Ni3C (R-3c), S substituting for C, 1 in 8 by r2SCAN → substitution energy 0.20 eV
MgY3O (R-3m), Cd substituting for Mg, 1 in 7 by PET-OMAD-S (machine-learned potential) → substitution energy -0.57 eV
Cd3HgS4 (P-43m), Ga substituting for Hg, 1 in 4 by LDA (remark: doubtful: it includes the strain energy of another functional's geometry) → substitution energy -0.37 eV
Li2CdSiS4 (I-4), In substituting for Si, 1 in 4 by HSE06 (remark: doubtful: it includes the strain energy of another functional's geometry) → substitution energy 2.74 eV
2H-NbSe2 (P63/mmc), N substituting for Se, 1 in 16 by rVV10 → substitution energy 0.74 eV
Ti6PtSn (Pm-3), Zn substituting for Pt, 1 in 4 by r2SCAN → substitution energy 2.07 eV
Mn5Si3-type Y5Si3, substitutional sodium impurity at the silicon site, substituted fraction x = 1/12 by r²SCAN+SOC (remark: doubtful: it includes the strain energy of another functional's geometry) → substitution energy 3.95 eV
SrCuCrAs2 (I-4m2, no. 119), substitutional zirconium impurity at the strontium site, substituted fraction x = 1/5 by PBEsol → substitution energy 1.95 eV